DFT results

HSE06 on r²SCAN geometries predicts that an H atom (neighbours Ga at 1.62 Å (which has 3 O), Zn at 1.73 Å (3 O); nearest O at 2.69 and 2.69 Å) at an O vacancy holding one H (charge +1; as H on metal; the missing O was bonded to 1 In, 1 Ga and 1 Zn; nearest metals Ga at 1.6 Å, Zn at 2.1 Å, In at 2.5 Å, Zn at 3.0 Å and In at 3.6 Å) in low-density non-crystalline InGaZnO4 (mass density 5.24 g/cm³) (remark: such values missed their lab check, which had only other elements; a learned potential made the glass) has a ²H C_Q of 0.086 MHz and an electric field gradient asymmetry parameter of 0.22.